{"formula": "Li₂Ca₆Tl", "sg": "Fmmm", "xc": "r²SCAN", "V/N [Å³ per atom]": 34.3}
{"formula": "dehydroxylated pyrophyllite (Al2Si4O11)", "sg": "P-1", "case": "B on Si's site", "xc": "r2SCAN+rVV10, against HSE06's band edges", "depth of the defect's deepest level from the nearer band edge [eV]": 2.11, "depth of the impurity acceptor level above the top of the valence band [eV]": 2.11}
{"formula": "BiNb₃O₉(102̄) slab", "sg": "P2₁/m", "xc": "r²SCAN", "E_surf [J/m^2]": 0.71}
{"formula": "YIn₇Sb₂₄S₄₈", "sg": "Cm", "xc": "HSE06+D3", "net magnetic moment μ [Bohr magnetons per atom]": 0.00}